Relaxed structures from a DFT study of Ga on Al's site near the interface of Al2O3 on Al0.25Ga0.75N(0001)

They can include metastable forms and reference structures, such as a clean host or a free molecule. Learned potentials proposed many of the starting structures, and made any amorphous part.

A periodic cell (Al141Ga113H8N150O158), relaxed in HSE06:
570
Lattice="11.037 11.47 0 -11.92 11.47 0 -0.3357 -0.4538 23.5157" pbc="T T T"
N -8.433 12.358 0.019
N 3.045 12.356 0.018
N -6.348 14.651 0.048
N 5.13 14.651 0.047
N 2.526 4 0.123
N -0.532 4.795 0.12
N -3.64 5.496 0.075
N 0.797 10.092 0.067
N 2.084 15.469 0.121
N -0.974 16.266 0.118
N -4.082 16.967 0.074
N 0.356 21.563 0.068
N 0.353 1.684 0.207
N 4.706 6.292 0.21
N -4.564 8.595 0.191
N 6.916 8.595 0.191
N -0.089 13.153 0.206
N -3.201 13.87 0.159
N 8.278 13.87 0.16
N 4.264 17.762 0.209
N 1.731 7.082 0.286
N -1.443 7.846 0.331
N -7.537 9.331 0.257
N 3.943 9.331 0.257
N -2.369 10.923 0.332
N 9.11 10.924 0.331
N -5.39 11.635 0.324
N 6.089 11.635 0.324
N 1.289 18.553 0.285
N -1.884 19.316 0.33
Al -6.751 12.931 0.731
Al 4.727 12.93 0.73
Ga 1.737 13.65 0.726
Ga -9.741 13.651 0.727
Ga -4.577 15.191 0.691
Ga 6.902 15.19 0.691
Ga -1.006 3.007 0.756
Ga 1.218 5.255 0.808
Ga -1.912 6.001 0.811
Ga -4.945 6.765 0.783
Ga -8.917 10.626 0.762
Ga 2.561 10.625 0.761
Ga -0.527 11.341 0.81
Ga -1.448 14.477 0.755
Ga -7.604 15.936 0.771
Ga 3.873 15.936 0.769
Ga 0.776 16.725 0.806
Ga -2.353 17.471 0.81
Ga -5.386 18.236 0.783
Ga -0.968 22.811 0.811
Al 3.482 7.576 0.851
Ga 0.35 8.353 0.855
Ga -2.818 9.095 0.902
Ga 8.662 9.095 0.901
Al -5.82 9.838 0.865
Al 5.66 9.837 0.865
Al -3.642 12.19 0.885
Al 7.837 12.19 0.885
Al 3.04 19.045 0.85
Ga -0.091 19.824 0.855
N -0.969 2.971 2.71
N 4.309 4.492 2.731
N -4.963 6.8 2.739
N 6.516 6.8 2.739
N 3.392 7.562 2.738
N -8.934 10.67 2.724
N 2.545 10.67 2.723
N -6.756 12.865 2.676
N 4.723 12.865 2.675
N -9.773 13.641 2.703
N 1.706 13.64 2.702
N -1.411 14.441 2.708
N -4.529 15.197 2.691
N 6.95 15.197 2.691
N 3.867 15.962 2.729
N 2.951 19.032 2.738
N 1.234 5.303 2.761
N -1.873 6.014 2.766
N 0.387 8.308 2.796
N -2.761 9.091 2.818
N 8.719 9.092 2.818
N -5.826 9.892 2.751
N 5.654 9.892 2.751
N -0.536 11.372 2.753
N 10.942 11.372 2.754
N -3.685 12.154 2.764
N 7.794 12.154 2.763
N 0.792 16.773 2.76
N -2.314 17.485 2.765
N -0.054 19.779 2.796
Ga 2.543 3.977 3.346
Ga -7.617 9.368 3.349
Ga 3.862 9.368 3.348
Al -5.424 11.654 3.339
Al 6.055 11.654 3.338
Al -8.483 12.402 3.338
Al 2.995 12.402 3.337
Ga -6.288 14.665 3.321
Ga 5.191 14.665 3.32
Ga 2.102 15.447 3.345
Ga 0.36 1.699 3.356
Ga -0.535 4.748 3.382
Ga -3.653 5.504 3.358
Ga 4.747 6.285 3.353
Al 1.676 7.045 3.376
Ga -1.416 7.807 3.383
Ga -4.533 8.58 3.406
Ga 6.947 8.579 3.406
Ga 0.803 10.117 3.398
Ga -2.321 10.89 3.393
Ga 9.158 10.891 3.394
Ga -0.082 13.169 3.354
Ga -3.191 13.947 3.354
Ga 8.287 13.947 3.354
Ga -0.976 16.218 3.381
Ga -4.094 16.974 3.358
Ga 4.305 17.754 3.353
Al 1.234 18.515 3.375
Ga -1.857 19.277 3.383
Ga 0.362 21.587 3.399
N -5.403 11.649 5.241
N 6.077 11.65 5.24
N 0.309 1.722 5.314
N -2.698 2.477 5.314
N 2.541 3.977 5.299
N -0.554 4.707 5.342
N -3.671 5.545 5.312
N -6.688 6.314 5.311
N 4.792 6.314 5.311
N 1.662 7.036 5.275
N -1.447 7.838 5.334
N -7.643 9.387 5.3
N 3.837 9.388 5.299
N -10.657 10.127 5.345
N 0.822 10.127 5.344
N -2.309 10.839 5.346
N 9.17 10.839 5.347
N -8.519 12.368 5.256
N 2.96 12.368 5.255
N -0.132 13.192 5.313
N -3.141 13.946 5.314
N -6.279 14.684 5.28
N 5.2 14.685 5.279
N 2.099 15.447 5.298
N -0.996 16.176 5.341
N -4.112 17.014 5.312
N 1.22 18.505 5.275
N -1.888 19.308 5.334
N -4.494 8.562 5.357
N 6.986 8.562 5.357
Ga 2.094 2.193 5.945
Al -0.977 2.959 5.946
Ga -4.066 3.734 5.916
Ga 4.317 4.506 5.89
Ga 1.22 5.254 5.949
Ga -1.877 6.026 5.921
Al -4.952 6.806 5.909
Al 6.528 6.806 5.908
Ga -8.053 7.582 5.914
Ga 3.427 7.582 5.913
Ga 0.345 8.327 5.935
Al -2.748 9.085 5.929
Al 8.733 9.086 5.93
Ga -5.85 9.869 5.913
Ga 5.631 9.869 5.911
Al -8.93 10.632 5.924
Al 2.549 10.633 5.922
Ga -3.638 12.151 5.923
Ga 7.842 12.151 5.923
Ga -6.748 12.899 5.9
Ga 4.732 12.9 5.898
Ga 1.652 13.663 5.942
Al -1.419 14.428 5.945
Ga -4.508 15.203 5.916
Ga 3.875 15.976 5.889
Ga 0.778 16.723 5.949
Ga -2.318 17.496 5.92
Ga -0.097 19.797 5.936
Ga -0.092 -0.08 5.962
Ga -0.534 11.389 5.96
N 4.27 4.496 7.832
N -4.947 6.807 7.797
N 6.534 6.807 7.796
N -2.728 9.098 7.825
N 8.755 9.1 7.826
N -8.912 10.608 7.825
N 2.569 10.609 7.823
N 4.72 12.917 7.849
N 3.828 15.966 7.831
N -0.057 -0.049 7.92
N 2.058 2.229 7.923
N -0.979 2.907 7.858
N -4.041 3.702 7.869
N 1.251 5.227 7.926
N -1.861 6.013 7.862
N -8.047 7.623 7.867
N 3.433 7.623 7.866
N 0.348 8.316 7.884
N -5.895 9.877 7.861
N 5.589 9.878 7.858
N -0.5 11.419 7.919
N -3.638 12.176 7.882
N 7.844 12.177 7.883
N -6.761 12.916 7.852
N 1.615 13.699 7.92
N -1.422 14.375 7.857
N -4.483 15.17 7.869
N 0.809 16.697 7.925
N -2.302 17.482 7.862
N -0.093 19.786 7.885
Ga -6.722 6.299 8.411
Ga 4.759 6.299 8.412
Ga -4.519 8.618 8.437
Ga 6.964 8.618 8.434
Ga -6.293 14.706 8.438
Ga 5.186 14.707 8.436
Al 0.33 1.691 8.541
Al -2.729 2.451 8.458
Al 2.572 3.971 8.478
Ga -0.571 4.721 8.504
Ga -3.637 5.525 8.465
Ga 1.68 7.054 8.505
Ga -1.421 7.795 8.503
Al -7.623 9.379 8.468
Al 3.861 9.378 8.461
Ga -10.67 10.095 8.535
Ga 0.811 10.095 8.53
Ga -2.287 10.885 8.493
Ga 9.195 10.887 8.498
Ga -5.42 11.662 8.501
Ga 6.06 11.664 8.499
Ga -8.525 12.392 8.509
Ga 2.956 12.396 8.503
Al -0.112 13.16 8.539
Al -3.172 13.919 8.457
Al 2.13 15.441 8.477
Ga -1.013 16.188 8.502
Ga -4.078 16.993 8.465
Ga 1.237 18.524 8.505
Ga -1.862 19.263 8.503
N -2.699 2.473 10.341
N -6.711 6.279 10.331
N 4.773 6.278 10.332
N -3.142 13.94 10.341
N 2.654 3.982 10.389
N -3.666 5.539 10.415
N -1.416 7.763 10.45
N -4.542 8.697 10.372
N 6.945 8.696 10.368
N -7.626 9.413 10.366
N 3.865 9.413 10.357
N -2.269 10.879 10.438
N 9.217 10.885 10.447
N -6.315 14.74 10.375
N 5.165 14.743 10.373
N 2.211 15.451 10.388
N -4.106 17.005 10.415
N 0.305 1.684 10.494
N -0.601 4.702 10.475
N 1.698 7.031 10.479
N -10.627 10.044 10.501
N 0.86 10.046 10.497
N -5.459 11.675 10.464
N 6.022 11.678 10.461
N -8.552 12.362 10.479
N 2.93 12.368 10.473
N -0.137 13.151 10.492
N -1.043 16.168 10.474
N 1.252 18.498 10.479
N -1.856 19.229 10.451
Ga -4.071 3.719 10.915
Ga 1.236 5.202 10.89
Ga -4.514 15.185 10.916
Ga 0.793 16.67 10.889
Al -1.019 2.936 11.04
Al 4.385 4.562 10.983
Ga -4.977 6.865 10.955
Ga 6.509 6.865 10.957
Ga -7.984 7.596 10.971
Ga 3.501 7.599 10.967
Ga -2.734 9.105 11
Ga 8.752 9.107 10.998
Al -5.886 9.906 10.987
Al 5.604 9.906 10.98
Ga -6.796 12.984 11.026
Ga 4.685 12.987 11.025
Al -1.462 14.402 11.041
Al 3.943 16.032 10.982
Ga 2.086 2.232 11.064
Ga 0.341 8.258 11.142
Al -8.925 10.602 11.11
Al 2.568 10.603 11.088
Ga -3.637 12.157 11.053
Ga 7.843 12.161 11.054
Ga 1.644 13.701 11.064
Ga -0.1 19.725 11.143
Ga -1.939 6.015 11.171
Ga -11.977 11.288 11.181
Ga -0.506 11.281 11.164
Ga -2.379 17.479 11.169
H -3.593 12.186 12.592
H 7.88 12.193 12.594
O 1.159 4.986 12.72
O -4.89 7.337 12.723
O 6.616 7.342 12.722
O -6.149 9.9 12.728
O 5.367 9.898 12.723
O -4.583 14.834 12.749
O 6.902 14.842 12.749
O -7.181 16.231 12.75
O 4.298 16.23 12.746
O 0.711 16.463 12.719
O -7.608 7.472 12.775
O 3.891 7.481 12.768
O -2.428 8.943 12.822
O -7.179 13.492 12.846
O 4.307 13.499 12.847
O -2.839 20.429 12.82
O -1.069 2.98 12.867
O -8.884 10.789 12.907
O 2.657 10.782 12.88
O -1.514 14.447 12.867
O 1.88 2.425 12.988
O -2.479 6.107 13.006
O 0.227 7.858 13.033
O -0.296 10.692 12.961
O 1.443 13.908 12.989
O -2.907 17.581 13.006
O -0.201 19.347 13.047
O -0.677 22.201 12.989
Al -3.336 7.633 13.557
Al -6.228 14.853 13.626
Al 5.261 14.86 13.626
Al -3.748 19.116 13.556
Al -2.714 2.854 13.748
Al 0.517 3.559 13.665
Al -6.163 8.285 13.694
Al 5.34 8.288 13.689
Al -3.162 14.317 13.747
Al 0.07 15.033 13.669
Al 4.001 6.041 13.793
Al 0.84 6.369 13.782
Al -7.312 10.73 13.833
Al 4.213 10.735 13.825
Al 3.55 17.499 13.799
Al 0.394 17.842 13.785
Al -1.334 20.668 13.941
Al -0.926 9.162 13.954
Al -8.591 13.629 13.983
Al 2.895 13.648 13.981
Ga 1.155 11.132 14.174
Al -10.334 11.156 14.19
O -0.363 5.36 14.598
O 2.418 6.17 14.642
O -3.235 12.749 14.625
O 8.266 12.753 14.621
O -0.805 16.826 14.6
O 1.966 17.635 14.652
Al -2.142 5.706 14.793
O -4.52 8.553 14.754
O 6.98 8.559 14.752
O -6.374 11.866 14.817
O 5.14 11.864 14.814
O -7.767 14.996 14.845
O 3.72 15.016 14.846
Al -2.586 17.173 14.796
O -6.378 6.771 14.916
O 5.114 6.779 14.91
O -7.235 9.302 14.867
O 4.262 9.308 14.861
O -1.888 7.6 14.989
O -8.815 12.156 14.994
O 2.71 12.19 15.006
O -2.895 15.423 15.05
O -2.322 19.069 14.989
O 0.449 0.802 15.069
O -2.447 3.957 15.053
O 0.695 9.563 15.126
O -2.015 10.188 15.117
O 9.49 10.195 15.112
O -0.028 12.277 15.082
O -5.229 14.382 15.085
O 6.261 14.383 15.084
O 0.311 21.121 15.124
Al -1.773 11.908 15.275
Al 9.737 11.917 15.263
O 0.846 3.356 15.4
Al -4.877 12.556 15.436
Al 6.628 12.558 15.436
O 0.399 14.821 15.404
O -3.954 5.852 15.529
O -4.394 17.32 15.534
Al -3.481 9.536 15.84
Al 8.022 9.539 15.837
Al -4.973 7.231 16.008
Al 6.519 7.24 16.006
Al -3.969 4.14 16.184
Al -4.417 15.608 16.182
Al -0.114 4.749 16.329
Al -0.56 16.21 16.331
Al 2.367 6.347 16.413
O -4.207 11.008 16.409
O 7.296 11.01 16.409
Al -7.405 12.22 16.355
Al 4.097 12.228 16.353
Al 1.916 17.815 16.422
Al 0.556 1.935 16.559
Al -7.451 9.025 16.556
Al 4.038 9.032 16.55
Al 0.099 13.404 16.567
Al -7.564 15.325 16.588
Al 3.918 15.334 16.592
O -8.966 8.098 16.731
O 2.527 8.098 16.727
O -1.161 1.29 16.782
O -1.728 5.692 16.822
Al 0.977 9.067 16.783
O -1.621 12.755 16.791
O -2.171 17.158 16.819
Al 0.548 20.579 16.773
O 0.748 6.154 16.859
Al -1.845 7.47 16.915
O 0.302 17.606 16.876
Al -2.272 18.938 16.909
O -3.502 8.168 16.981
O -5.767 12.802 17.035
O 5.731 12.804 17.034
O -3.928 19.643 16.979
O -8.1 13.732 17.137
O 3.394 13.738 17.144
O -6.174 7.941 17.224
O 5.316 7.947 17.221
O -5.988 15.884 17.233
O 5.496 15.89 17.236
O 3.27 5.109 17.287
O -0.686 8.768 17.318
O -7.527 10.657 17.298
O 3.963 10.661 17.296
O 2.831 16.584 17.294
O -1.113 20.245 17.302
O -0.198 3.419 17.555
O -0.65 14.881 17.558
O -2.982 3.705 17.67
O -3.431 15.176 17.67
Al -4.757 11.754 17.932
Al 6.736 11.75 17.929
Al -1.861 2.388 17.955
O -10.408 12.8 18.002
O 1.066 12.796 18
Al -2.316 13.857 17.962
O -9.916 9.804 18.363
O 1.557 9.793 18.358
Al -2.398 5.244 18.566
Al -2.841 16.716 18.561
O -3.439 12.575 18.658
O 8.053 12.575 18.652
Al -8.656 13.705 18.815
Al 2.826 13.704 18.816
O -1.763 7.105 18.873
Al -6.418 7.584 18.947
Al 5.063 7.586 18.943
O -2.196 18.579 18.861
Al -1.205 9.212 18.988
Al -1.64 20.683 18.975
O -5.582 10.705 19.089
O 5.906 10.706 19.087
Al -10.399 11.387 19.103
Al 1.078 11.38 19.097
Al -6.034 16.017 19.053
Al 5.446 16.017 19.058
O 2.105 3.593 19.219
Al 2.924 5.222 19.245
O -2.801 10.019 19.225
O 8.684 10.018 19.223
Al -7.401 10.568 19.215
Al 4.086 10.569 19.212
O -0.637 10.924 19.191
O 1.662 15.06 19.219
Al 2.482 16.69 19.247
O -1.076 22.396 19.185
Al 0.278 3.366 19.34
O 4.645 5.922 19.3
O -7.744 8.731 19.265
O 3.737 8.733 19.264
Al -0.168 14.833 19.34
O 4.204 17.39 19.308
O 1.678 6.563 19.359
O 1.239 18.033 19.363
O -0.921 2.065 19.484
O -0.836 4.841 19.504
Al 1.94 8.365 19.532
O -8.526 11.995 19.472
O 2.953 11.991 19.468
O -1.371 13.534 19.487
O -7.137 14.666 19.534
O 4.344 14.665 19.538
O -1.281 16.311 19.503
Al 1.496 19.836 19.529
O -3.953 5.115 19.582
Al -2.08 11.863 19.571
Al 9.405 11.865 19.571
O -4.396 16.589 19.579
Al -0.191 6.573 19.701
Al -4.378 9.606 19.733
Al 7.107 9.603 19.73
Al -0.63 18.042 19.695
O -4.996 8.017 19.814
O 6.484 8.017 19.813
O 0.112 8.426 19.963
O -0.33 19.898 19.957
O -10.34 11.124 21.021
O 1.141 11.118 21.018
O 0.542 3.529 21.223
O 3.04 5.04 21.177
O -7.504 10.528 21.192
O 3.979 10.529 21.191
O -5.215 13.474 21.231
O 6.265 13.473 21.232
O 0.099 14.998 21.222
O 2.597 16.507 21.177
O -9.439 8.587 21.348
O 2.043 8.585 21.349
O -2.64 11.997 21.296
O 8.843 11.998 21.295
O -8.521 13.672 21.431
O 2.957 13.669 21.429
Al -6.703 14.327 21.421
Al 4.776 14.326 21.423
O 5.343 16.15 21.43
O -6.136 16.151 21.428
O -2.552 3.765 21.483
Al -3.897 5.043 21.52
O -0.675 6.285 21.463
O -4.254 9.674 21.503
O 7.229 9.673 21.5
Al 2.736 11.842 21.549
O -2.995 15.236 21.482
Al -4.339 16.514 21.518
O -1.115 17.757 21.459
O -3.473 6.842 21.612
O -6.667 7.557 21.604
O 4.814 7.557 21.604
O -1.466 9.195 21.627
Al 0.469 9.517 21.632
Al -8.743 11.844 21.552
O -3.912 18.312 21.61
O -1.903 20.666 21.629
Al 0.026 20.989 21.633
Al -0.894 4.463 21.717
Al -1.337 15.934 21.714
Al 2.235 3.556 21.754
Al -4.866 7.991 21.761
Al 6.615 7.991 21.76
Al -3.599 13.509 21.779
Al 7.881 13.508 21.78
Al 1.792 15.023 21.752
Al 4.46 5.812 21.859
Al -7.818 8.921 21.906
Al 3.664 8.922 21.905
Al 4.018 17.281 21.857
Al -1.862 7.458 22.02
Al -2.741 10.393 22.028
Al 8.741 10.394 22.028
Al -2.301 18.929 22.019
H 0.01 1.208 22.703
H -0.432 12.678 22.703
H 1.365 6.653 22.783
H -5.697 11.161 22.816
H 5.782 11.161 22.815
H 0.923 18.123 22.782
